Simulation summary

| Formula | Symmetry | System | Functional | Result |
|---|---|---|---|---|
| S4SnTi | P3m1 | - | PBE+D3(BJ) | lattice constant a 3.530 Å; lattice constant c 11.48 Å; density 3.953 g/cm³; mean distance to the nearest neighbour 2.497 Å; shortest distance from Sn to its first shell of neighbours 2.544 Å; longest distance from Sn to its first shell of neighbours 2.547 Å |
| CdSe2Zn | P3m1 | - | DFT-PBEsol | lattice constant a 4.128 Å; lattice constant c 6.839 Å; density 5.523 g/cm³; mean distance to the nearest neighbour 2.493 Å |
| Co3Cu | P-6m2 | 20 GPa | DFT-PBEsol | lattice constant a 2.401 Å; lattice constant c 7.847 Å; density 10.18 g/cm³; mean distance to the nearest neighbour 2.366 Å; mean distance from the Cu site to its 12 nearest neighbours 2.426 Å |
| Eu2CuHg8 | P4/mmm | - | PBE+U | lattice constant a 4.813 Å; lattice constant c 12.66 Å |
| Co2NiRuSi8 | R3m | - | DFT-PBE | lattice constant a 3.810 Å; lattice constant c 38.62 Å; density 5.153 g/cm³; mean distance to the nearest neighbour 2.317 Å; shortest distance from Ni to its first shell of neighbours 2.340 Å; longest distance from Ni to its first shell of neighbours 2.378 Å |
| NbS2 | - | nanosheet | DFT-PBEsol | lattice constant a 3.323 Å; mean distance to the nearest neighbour 2.461 Å; height between the outermost atoms 3.083 Å; shortest distance from Nb to its first shell of neighbours 2.461 Å; longest distance from Nb to its first shell of neighbours 2.461 Å |
| Al2BaO6Zr | R32 | - | DFT-PBEsol | lattice constant a 5.350 Å; lattice constant c 13.12 Å; density 5.796 g/cm³; mean distance to the nearest neighbour 1.997 Å; shortest distance from Al to its first shell of neighbours 1.871 Å; longest distance from Al to its first shell of neighbours 2.020 Å |
| HfO8Zr3 | Pm | - | DFT-PBEsol | lattice constant a 5.385 Å; lattice constant b 3.416 Å; lattice constant c 7.634 Å; density 6.861 g/cm³; mean distance to the nearest neighbour 2.084 Å; β of the conventional cell 90.23 ° |
| AuZnP3 | C2/m | +1.5% uniaxial strain along [100] | DFT-PBEsol | lattice constant a 6.054 Å; lattice constant b 14.72 Å; lattice constant c 4.612 Å; density 6.536 g/cm³; mean distance to the nearest neighbour 2.287 Å; shortest distance from Au to its first shell of neighbours 2.329 Å |
| LaO6Sc2Y | P-3m1 | - | DFT (LDA) | lattice constant a 3.612 Å; lattice constant c 12.04 Å; density 5.049 g/cm³; mean distance to the nearest neighbour 2.079 Å; shortest distance from O to its first shell of neighbours 1.986 Å; longest distance from O to its first shell of neighbours 2.085 Å |
| FeMn7Ni8 | Fmmm | under uniaxial strain of -1% in the [100] direction | DFT-PBE | lattice constant a 5.611 Å; lattice constant b 11.33 Å; lattice constant c 12.40 Å; density 7.667 g/cm³; mean distance to the nearest neighbour 2.512 Å; shortest distance from Ni to its first shell of neighbours 2.504 Å |
| C4Co15Fe6Ho5 | P6/mmm | - | DFT-PBE | lattice constant a 4.999 Å; lattice constant c 17.32 Å |